DFT results

crystal, system, method, remark, mean tilt of the tails from the surface normal [degrees]
bare RuAl(110), "ordered monolayer of the thiol C12H10S (R-SH → RS* + ½ H2, R = biphenyl-4-yl), 3.99 molecules per nm², 2 per cell", rev-vdW-DF2, this kind of calculation missed its lab check; r2SCAN+rVV10's magnetism here may be an artefact; such tilts were far too large, 34
(110) face of bare tantalum, "ordered monolayer of the phosphonic acid C12H11O3P (R-PO(OH)2 → RPO3H* + ½ H2, R = biphenyl-4-yl), molecules packed at 4.35 per nm², 2 to a cell", rev-vdW-DF2, this kind of calculation missed its lab check; such tilts were far too large, 5
bare Ag(111), "ordered monolayer of the amine C18H39N (R-NH2 → RNH2*, R = octadecyl), 3.97 molecules per nm², 2 per cell", rev-vdW-DF2, this kind of calculation missed its lab check; such tilts were far too large; not every molecule is bonded to the surface, 48.5
bare rutile SnO2(110), "ordered monolayer of the sulfonic acid C8H18O3S (R-SO3H → RSO3* + H*, R = octyl, H* on a surface anion), 4.66 molecules per nm², 2 per cell", rev-vdW-DF2, this kind of calculation missed its lab check; sensitive to the slab's thickness; such tilts were far too large; not every molecule is bonded to the surface, 34